First-principles data

According to transition-state theory on PBEsol with r2SCAN+rVV10's prefactor, a single Rh adatom on monolayer 1T-PtSe2 (remark: the same calculation in r2SCAN+rVV10 missed its lab check on barriers) has a rate per path of hopping in the easiest direction (25 °C) of 1600 s⁻¹, a rate per path of hopping in the easiest direction (100 °C) of 130000 s⁻¹, a rate per path of hopping in the easiest direction (250 °C) of 1.8e+07 s⁻¹ and a rate per path of hopping in the easiest direction (400 °C) of 2.9e+08 s⁻¹. At the r2SCAN+rVV10 level, wurtzite ZnO:Sc with 12.5% cation-site substitution and 6.25% of cation sites vacant for charge compensation (fully relaxed, single Zn39Sc6O48 SQS) shows a mean Born effective charge of Zn (perpendicular to c) of 2.07 e, a mean Born effective charge of Zn (along c) of 2.10 e, a mean Born effective charge of Sc (perpendicular to c) of 3.25 e, a mean Born effective charge of Sc (along c) of 3.59 e, a mean Born effective charge of O (perpendicular to c) of -2.09 e and a mean Born effective charge of O (along c) of -2.16 e. According to r²SCAN, an In atom (bonded to 6 O; 3.87 Å from the defect) at interstitial H (charge -1; as H on metal; nearest metals Zn at 1.8 Å, In at 2.0 Å, In at 3.3 Å, In at 3.3 Å and In at 3.4 Å) in amorphous In-Zn-O with In:Zn = 5:1 (remark: not checked against measurements; a learned potential made the glass; usually not the lowest form at this charge; without the cell's charged background, about 0.2 eV higher per unit of positive charge; with the core hole its sign may differ) has an initial-state In 1s binding-energy shift (relative to its element's mean in the defect-free film) of 0.39 eV and an initial-state In 1s binding-energy shift (relative to the same atom without the defect) of 0.01 eV. According to r²SCAN, an O atom (bonded to 3 In and 1 Ga; 3.01 Å from the defect) at two interstitial H from a split H2 (charge 0; as one H on metal and a hydroxyl; the metals nearest to either H are In at 1.7 Å, Ga at 2.5 Å, In at 2.7 Å, In at 2.8 Å and In at 3.0 Å) in amorphous In-Ga-O with In:Ga = 2:1 (remark: not checked against measurements; a learned potential made the glass; with the core hole its sign may differ) has an initial-state O 1s binding-energy shift (relative to its element's mean in the defect-free film) of 0.36 eV and an initial-state O 1s binding-energy shift (relative to the same atom without the defect) of -0.21 eV. According to r2SCAN on HSE06 geometries, the fluorine–boron complex (F_N–B_Ga) in GaN (charge +1, spin 1/2, about C1 symmetry, nucleus: Ga with 3 N at 1.95 to 1.96 Å, with the most spin) (remark: this charge is never the stable one) has a quadrupole coupling eQVzz/h of ⁶⁹Ga of 26.6 MHz and a net spin on the atom (in its Voronoi cell) of 0.367 electrons. At the HSE06 level, a platinum-on-magnesium substitution (Pt_Mg) in MgO (charge -1, spin 1/2, about D4h symmetry, nucleus: O with 5 Mg at 1.99 to 2.13 Å and 1 Pt at 2.25 Å, 2.25 Å from the atom with the most spin, mean of 4 alike) shows an isotropic ¹⁷O hyperfine coupling a of -63.0 MHz, an axial ¹⁷O hyperfine coupling b (A∥ = a + 2b) of -11.7 MHz, a quadrupole coupling eQVzz/h of ¹⁷O of -2.43 MHz, a field-gradient asymmetry η of 0.03, a net spin on the atom (in its Voronoi cell) of 0.070 electrons and a net s spin on the atom (in its PAW sphere) of 0.007 electrons. At the optB88-vdW//rev-vdW-DF2 level, the reaction Mo(CH2CHCH2)Cp(CO)2* → MoCp(CO)2* + CH2CHCH2* on Mo(110) precovered with 11.4 O per nm² (1.75 nm² cell) (remark: the same calculation in rev-vdW-DF2 missed its lab check on clean surfaces' barriers; the layer has a lower arrangement that the search missed; the layer rearranges into a higher form than its reference, and a lower one may exist) shows an energy of the transition state relative to the gas-phase reactant of -1.10 eV. According to r2SCAN ΔSCF on r2SCAN+rVV10 geometries, a C atom (bonded to 3 H and O; one of 4 alike) of intact adsorbed Ti(OMe)4 on bare NiSi(010), in the setting Pnma, whose b is the shortest axis (coverage 0.89 per nm²) (remark: its lab check passed, but had no case like this; the thin slab distorts; the surface is metastable, as it has a lower form; partly dissociated, with a bond stretched by over 18%) has a core-level C 1s binding energy (from the Fermi level, calibrated to one measured line) of 286.84 eV. At the r2SCAN on r2SCAN+rVV10 geometries level, a Cl atom (in AlCl2; bonded to Al) of the adsorbed product of the step AlCl3 → AlCl2* + Cl* on bare Pt(111) surface (0.94 nm⁻² coverage) (remark: the program warned about the relaxation's electronic state; the product may have lower forms) shows a Bader charge of Cl (ground state) of -0.78 e, a Bader charge of Cl (with the core hole, counting its charge) of -0.03 e and an adsorbate's gain of Bader electrons with the core hole (which overstates the charge transfer) of 0.48. At the ωB97M-V//ωB97X-D3(BJ) level, the gas-phase dissociation BMe2(OPh) → BMe(OPh) + CH3 (remark: not checked against measurements) shows a bond dissociation energy at 0 K of 4.53 eV. At the RPBE//rev-vdW-DF2 level, MoO(OH)Cl2* dissociating to MoOCl2* + OH* on Mo/Si-terminated tetragonal MoSi2 (110) (remark: this method puts whole depositions too far uphill) shows a reaction energy (each species adsorbed separately) of 0.19 eV. At the PBEsol + non-self-consistent spin-orbit coupling on rescaled r2SCAN geometries level, a free-standing 1.89 nm thick (001) film of Pt2Si (I4/mmm) (13 atomic layers, both faces Si-terminated, 300 K, current along [110]) (remark: not checked against measurements) shows a ballistic conductance per width (Fermi level shifted by -0.2 eV) of 9.83 G₀/nm, a ballistic conductance per width (Fermi level shifted by -0.1 eV) of 9.95 G₀/nm, a ballistic conductance per width (Fermi level shifted by +0.1 eV) of 9.44 G₀/nm and a ballistic conductance per width (Fermi level shifted by +0.2 eV) of 8.86 G₀/nm. According to HSE06 ΔSCF, an O atom (bonded to 1 Zn at 1.98 Å and 2 Hf at 2.02 to 2.04 Å; 2.2 Å from the defect's centre; 1.5 Å into the amorphous HfO2 from the interface) at an O vacancy with added NH (charge +2; 0.4 Å into the amorphous In3GaZn2O8 from the interface) in a stack of amorphous HfO2 on amorphous In3GaZn2O8 (remark: atoms' shifts narrowly missed their lab check; one small model of the interface; includes a wider rearrangement of the stack; the passivant doesn't stay bonded at the defect; a lower structure may be missing) has a core-level O 1s binding-energy shift (relative to the mean line inside the amorphous HfO2 without the defect) of -0.17 eV. According to r2SCAN molecular dynamics, the recoil ejection of TiF from the surface of initially bare TiN(100), then modified (added F: 1.4 per nm²) (kick along the outward normal to the group TiF as a whole, which has 5 Ti-N bonds to the surface and whose Ti lies 1.83 Å below the highest atom, 0.71 nm² cell at 0 K) (remark: not checked against measurements; the threshold for a recoil of one of its atoms alone could be quite different) has a threshold recoil energy of 8.53 eV and a ratio of the threshold recoil energy to the frozen-atom removal energy of 1.03. At the HSE06 on r2SCAN+rVV10 geometries level, a free-standing HfO2 slab (parent phase: polar orthorhombic Pca21, orientation: (101), cation layers: 8) (polar direction c, 36 Å² surface cell with 2 F⁻ attached to the positive face and 2 O exchanged for F on the negative face) (remark: not checked against measurements; it may have no barrier to the lower form; only metastable; the k-mesh can miss a band edge) shows an electron affinity (from the bulk band edge, polarization's positive face) of 2.59 eV and an electron affinity (from the bulk band edge, polarization's negative face) of 2.04 eV. At the r²SCAN level, O on S's site at the perfect screw dislocation in ZnS (F-43m, cubic) (Burgers vector 1/2⟨110⟩, line along ⟨110⟩, core structure: shuffle set, in the middle of a six-membered ring, one defect per 15.2 Å of line) (remark: this method missed its lab check in Si; the core shifts or is rebuilt, so it depends on the defects' spacing) shows a binding energy to the dislocation (positive if they attract, charge 0) of 0.54 eV.